Calculated properties

formula, symmetry, case, functional, remark, result
cubic yttria, -, "Ge–Si defect pair (Ge_Y–Si_Y), charge 0, C1 symmetry", HSE06 at r²SCAN's lattice, -, ⟨d(Si–O)⟩ over 4 O neighbors of the defect Si 1.676 Å
"I atom transfer from adsorbed AlH2I to the Al-terminated NiAl(100) surface, leaving AlH2*", -, -, optB88-vdW//rev-vdW-DF2, the same calculation in rev-vdW-DF2 missed its lab check, transition-state energy relative to the adsorbed reactant 0.06 eV; apparent activation energy relative to the gas-phase reactant -2.75 eV
In-Zn-O in the amorphous phase (In:Zn at. ratio 5:1), -, "In atom (bonded to 5 O; 2.31 Å from the defect) at an O vacancy (charge +2; the missing O was bonded to 3 In and 1 Zn; nearest metals In at 2.2 Å, In at 2.3 Å, Zn at 2.7 Å, In at 2.7 Å and In at 3.4 Å)", r2SCAN, "not checked against measurements; a learned potential made the glass; without the cell's charged background, about 0.2 eV higher per unit of positive charge; with the core hole its sign may differ", "initial-state indium 1s core-electron binding energy minus its mean value in the film without defects 0.20 eV; In 1s binding energy shift in the initial-state approximation, relative to the same atom without the defect 0.00 eV"
orthorhombic titanium monosilicide, Pnma, "Zn on the Si site, rich limits set by the pure elements or spontaneous vacancies, ignoring other compounds", PBEsol on r²SCAN geometries, not checked against measurements, "solution energy of Zn under Ti-rich conditions, relative to bulk Zn -0.45 eV; solution energy of Zn under Si-rich conditions, relative to bulk Zn 1.26 eV"
O_i near the a-ZrO2/a-Al2O3 interface, -, "0.2 Å into the amorphous Al2O3 from interface 2, bonded to 1 Al + 1 O + 2 Zr at charge 0, bonded to 1 Al + 2 Zr at charge -2, Fermi level at the VBM of amorphous ZrO2, against O2 molecules", HSE06, one site in one model; not converged with the cell's size; not checked against measurements, formation energy of the -2 charge state 4.92 eV
"I atom transfer from adsorbed SiHI3 to the Si-terminated Mo5Si3(110) surface, leaving SiHI2*", -, -, optB88-vdW//rev-vdW-DF2, not checked against measurements, ΔE_rxn (species adsorbed separately) -2.29 eV
β-Si3N4(0001) functionalized with NH2 at 6.0/nm² and NH at 6.0/nm², -, "band of the symmetric N-H stretch of NH2 bonded to Hf (2 modes per cell) at the reacting site after the step N-Hf(NH2)(NEtMe)2* + NH3 → N-Hf(NH2)2(NEtMe)* + HNEtMe (earlier: Hf(NEtMe)4 binds at N-H and loses NEtMe as HNEtMe, then NH3 replaces the grafted group's NEtMe with NH2, releasing HNEtMe), 1.5 nm² cell", r²SCAN+rVV10, the product may have lower forms, mean bond length ⟨r⟩ of the stretching bonds 1.012 Å; longitudinal interatomic force constant (Cartesian IFC) of the bond 41.7 eV/Å²
reaction AlH2(N(CH3)3)* → AlH(N(CH3)3)* + H* on Al/Cu-terminated η2-CuAl(001) (axes b < c < a), -, -, harmonic transition-state theory on RPBE//rev-vdW-DF2, -, "log10(k1/s⁻¹), forward step, T = 200 °C 7.3; log10(k1/s⁻¹), forward step, T = 300 °C 8.4; log10(k1/s⁻¹), forward step, T = 400 °C 9.2; base-10 logarithm of the per-site reverse rate constant in s⁻¹ at 300 °C and unit coverages 8.5"
interstitial Be in amorphous TiSi, -, "relaxed from the largest voids, mean over sites", r2SCAN, this method missed its lab check; a learned potential made the glass; some hops end in hardly any well; single hops understate the barrier to diffusion, "minimum single-hop barrier 0.99 eV; E_sol(TS) of the lowest-barrier hop, ref. bulk Be 0.97 eV"
hexagonal lanthana, -, "Si–O defect pair (Si_La–O_i), charge 0, spin 1/2, about C1 symmetry, nucleus: La with 7 O at 2.37 to 2.72 Å, 2.49 Å from the atom with the most spin", PBEsol on HSE06 geometries, this charge is never the stable one; the isotropic part lacks core polarization, ¹³⁹La isotropic hyperfine coupling constant 63.2 MHz; b(¹³⁹La) (A∥ = a_iso + 2b) 31.3 MHz
hexagonal titanium silicocarbide, P6_3/mmc, Ir hopping between interstitial positions, r2SCAN, -, "QB(Ir, TS) from Bader charge analysis -2.56 e; μ(Ir) at the transition state 0 μ_B; transition-state relaxation volume 16.4 Å3; closest Ir-Si contact in the saddle-point configuration 2.29 Å; closest Ir-Ti contact in the saddle-point configuration 2.72 Å"
zinc blende Si0.5Ge0.5, -, "Ag on the Si site, an ordered alloy, charge -2, spin 1/2, about C1 symmetry, nucleus: Si with 4 Ge at 2.40 Å, 6.04 Å from the atom with the most spin", r²SCAN on HSE06 geometries, -, Voronoi spin population of the atom 0.018 electrons
wurtzite AlN, P63mc, "Mg on Al's site next to a vacancy of Al, charge 0, spin 1, about Cs symmetry, nucleus: Al with 4 N at 1.87 to 1.88 Å, 3.81 Å from the atom with the most spin, mean of 2 alike", r²SCAN on HSE06 geometries, the ground state is unsure; may be spin-contaminated, ²⁷Al quadrupolar coupling constant 3.05 MHz; Voronoi spin population of the atom -0.001 electrons
the aqueous reaction H3PO4 + In(OH)2(NHInF2(H2O))(H2O) → P(O)(OH)2(OInF2(H2O)) + In(OH)2(NH2)(H2O), -, "undissociated molecules at 1 mol/L in pure water, no explicit solvent", LC-ωPBE-D3(BJ)/SMD//B3LYP-D4, checked against only a few measurements, free energy of reaction ΔGr (T = 25 °C) -24.8 kJ/mol
cubic cadmium telluride, F-43m, "in compression along [110], other stresses relaxed", r2SCAN, not checked against measurements; in r2SCAN an instability sets in before the peak, theoretical compressive strength at the first true-stress peak 14.2 GPa; engineering compressive strain at the ideal compressive strength 22 %; ideal strength to Young's modulus ratio 0.355
SiH3N(CH3)2* → SiH2N(CH3)2* + H* on the Si-terminated NiSi2(111) surface with 3.5 N(CH3)2/nm² preadsorbed, -, 1.15 nm² cell, harmonic transition-state theory on optB88-vdW//rev-vdW-DF2, "the same calculation in rev-vdW-DF2 missed its lab check on clean surfaces' barriers; may be too fast, as any rise to the separated fragments isn't counted", "log10(k1/s⁻¹), forward step, T = 200 °C 1.8; log10(k1/s⁻¹), forward step, T = 300 °C 3.4; log10(k1/s⁻¹), forward step, T = 400 °C 4.5; decadic logarithm of the reactive sticking coefficient at 300 °C in the absence of blocking by the layer -7.4"
cubic RuTi, Pm-3m, "mode I cleavage on (100), cut between atomic planes 1.53 Å apart, with Ti outermost on one side and Ru on the other", r2SCAN, r2SCAN probably overstates the clean faces' magnetism, unrelaxed E_sep (opening δ = 1.4 Å) 4.633 J m-2; unrelaxed E_sep (opening δ = 1.9 Å) 5.589 J m-2; unrelaxed E_sep (opening δ = 2.6 Å) 6.335 J m-2; unrelaxed E_sep (opening δ = 3.6 Å) 6.779 J m-2; energy per unit area to pull the two halves far apart without relaxation 6.971 J m-2
amorphous InGaZnO_x (In/Ga/Zn molar ratio 1/4/1), -, "O atom (of a hydroxyl; neighbours Ga at 1.94 Å (which has 5 O), In at 2.36 Å (6 O); H at 0.968 Å; 0.97 Å from the defect) at interstitial H (charge -1; as a hydroxyl; nearest metals Ga at 2.4 Å, Ga at 2.7 Å, In at 2.8 Å, In at 3.0 Å and Ga at 3.1 Å)", r²SCAN ΔSCF, "a learned potential made the glass; metals trap two of the electrons, and in HSE06 such forms are almost never as stable as charge +1; without the cell's charged background, about 0.2 eV higher per unit of positive charge", O 1s XPS binding energy shift vs. the mean over O atoms in the defect-free film 1.26 eV
trigonal Al3Pt2, P-3m1, "free-standing wire, 0.65 nm across and running along [10-10],, 15 atoms per repeat, as Al9Pt6, 300 K, current along the wire", PBEsol + non-self-consistent spin-orbit coupling on rescaled r²SCAN geometries, not checked against measurements; partly reconstructed from the ideal cut, conductance in the ballistic limit 2.38 G₀; conductance per unit cross-section in the ballistic limit 0.565 ×10¹⁵ S/m²; ballistic conductance per unit area normalised by its bulk value 1.19; electrical conductivity normalized to the bulk value for the same constant relaxation time 0.578
"ordinary bond between two As atoms in the near-interface region of Al2O3 on (001)-oriented, As-terminated GaAs", -, "1.0 Å into the GaAs from interface 1, the upper As-terminated (001) face of GaAs against Al2O3, total charge +1, reaction: among the atoms of As-H-As, a step that breaks As-As and As-H and forms As-As and As-H", HSE06, one path at one site in one model; not checked against measurements, reaction energy -0.31 eV
rutile (titania), -, "Pd on the Ti site, net spin 0 μB at charge 0 and 1 μB at charge -1", HISS, depends on the cell's size; such values missed their lab check, "reorganisation energy λ for q = 0, starting at the q = -1 equilibrium geometry 1.15 eV; Huang–Rhys S of the final charge state 0 after a vertical transition at the geometry of charge state -1 16; 1D effective phonon energy ħΩ, charge 0, 0/-1 CCD 67 meV; reorganisation energy λ for q = -1, starting at the q = 0 equilibrium geometry 1.13 eV; Huang–Rhys S of the final charge state -1 after a vertical transition at the geometry of charge state 0 16; 1D effective phonon energy ħΩ, charge -1, 0/-1 CCD 65 meV"
isolated Bi adatom at a close-packed step edge of Mo(110), -, -, transition-state theory on PBEsol with r²SCAN+rVV10's prefactor, the same calculation in r2SCAN+rVV10 missed its lab check on barriers, rate constant k(25 °C) per path for hops along the step's lower edge 150000 s⁻¹; rate constant k(100 °C) per path for hops along the step's lower edge 3.7e+06 s⁻¹; rate constant k(250 °C) per path for hops along the step's lower edge 1.4e+08 s⁻¹; rate constant k(400 °C) per path for hops along the step's lower edge 1.1e+09 s⁻¹
adsorbed SiH3N(CH3)2 on the silicon-terminated (111) surface of C54-phase TiSi2 already bearing 8.8 bromine adatoms per square nanometer, -, 1.36 nm² cell, RPBE//rev-vdW-DF2, the same calculation in rev-vdW-DF2 missed its lab check on clean surfaces; the surface itself rearranges; an adsorbed state may be short-lived; it may split as it lands; the layer has a lower arrangement that the search missed; may include a further rebuilding of the surface; the layer is metastable; it binds differently on the clean surface, ΔΔE_ads vs. clean surface (positive = weaker binding) 0.23 eV
gas-phase dissociative electron attachment e⁻ + Ru(CO)2(tBu-dad) → Ru(CO)(tBu-dad)⁻ + CO, -, "tBu-dad: 1,4-di-tert-butyl-1,4-diazabutadiene", r²SCAN-D4//ωB97X-D3(BJ), not checked against measurements; a ground state's spin is unsure, thermochemical threshold Eth(0 K) 1.12 eV
gas-phase dissociative ionization e⁻ + ScH(NEtMe)2 → ScH(NEtMe) + NEtMe⁺ (rearranged) + 2 e⁻, -, -, ωB97M-V//ωB97X-D3(BJ), not checked against measurements, thermochemical threshold Eth(0 K) 8.95 eV
cubic carbon, Fd-3m, Ag interstitial defect, G0W0@r²SCAN + r²SCAN relaxation energies, a lower state may be missing; not converged with the cell's size; less sure for a partly filled d or f shell; the host's gap may be too narrow; not checked against measurements, (0/-) charge transition level above the VBM 3.24 eV
amorphous In-Zn oxide (In:Zn = 1:5), -, "O atom (neighbours Zn at 1.92 Å (which has 4 O), Zn at 2.01 Å (4 O), Zn at 2.03 Å (4 O), Zn at 2.18 Å (5 O)), defect-free, quenched sample 5, 1 eV broadening, energy scale calibrated to ZnO's measured peak", LAK with a full core hole on r²SCAN geometries, not checked against measurements; a learned potential made the glass, cross section at the 1st of 4 maxima in the O K-edge NEXAFS spectrum 0.94 Mb; oxygen K-edge photoabsorption cross section at peak 2 of 4 0.83 Mb; O K-edge XANES peak cross-section (peak 3 of 4) 0.49 Mb; O K-edge XAS intensity at the top of peak 4 of 4 (as a cross section) 0.48 Mb
gas-phase oxidative addition Rh(EtCp) + CH4 → RhH(EtCp)(CH3), -, -, PBE0-D3(BJ)//ωB97X-D3(BJ), the same calculation in ωB97M-V missed its lab check on activation energies, 298 K enthalpy of the transition structure for elementary step 2 of 2 on the singlet PES relative to infinitely separated reactants -3.9 kJ/mol
low-density non-crystalline InGaZnO4 (mass density 5.53 g/cm³), -, "O atom (neighbours Zn at 1.88 Å (which has 3 O), Ga at 1.90 Å (4 O), Zn at 1.99 Å (4 O), In at 2.21 Å (6 O)), defect-free, quenched sample 5, 1 eV broadening, energy scale calibrated to ZnO's measured peak", LAK with a full core hole on r²SCAN geometries, not checked against measurements; a learned potential made the glass, cross section at the 1st of 4 maxima in the O K-edge NEXAFS spectrum 1.10 Mb; oxygen K-edge photoabsorption cross section at peak 2 of 4 1.13 Mb; O K-edge XANES peak cross-section (peak 3 of 4) 0.63 Mb; O K-edge XAS intensity at the top of peak 4 of 4 (as a cross section) 0.35 Mb
SiO2/Si0.75Ge0.25(001) strained to Si, -, Ge atom (bonded to 4 Si at 2.39 to 2.54 Å; 2.3 Å from the defect's centre; 0.5 Å into the Si0.75Ge0.25 from the interface) at a Ge vacancy (charge -1; spin moment 1 μB; 2.1 Å into the Si0.75Ge0.25 from the interface) in a stack, PBEsol ΔSCF on HSE06 geometries, atoms' shifts narrowly missed their lab check; one small model of the interface; the alloy is an ordered stand-in; the mean of any spin-split line, Ge 2p XPS chemical shift relative to the average binding energy inside defect-free Si0.75Ge0.25 -0.41 eV
bare Co(0001), -, "ordered monolayer of the carboxylic acid C7HF5O2 (R-COOH → RCOO* + ½ H2, R = pentafluorophenyl), 3.17 molecules per nm², 2 per cell", BEEF-vdW on rev-vdW-DF2 geometries, not checked against measurements; uncertain by about 0.2 μB, adsorption-induced change in the spin magnetic moment of the ferromagnetic slab 0.0 μB per molecule
"Pd_n cluster (n = 5) on silylated α-cristobalite SiO2(101) (OSiMe3 coverage 2.4 nm⁻², OH coverage 2.4 nm⁻²)", -, "lowest form found, unreacted with the surface", rev-vdW-DF2, the same calculation in r2SCAN+rVV10 missed its lab check; an atom lies within the surface, "ΔE per atom relative to bulk metal 1.83 eV; per-atom atomization energy of the supported cluster, to free atoms and the bare surface 2.20 eV"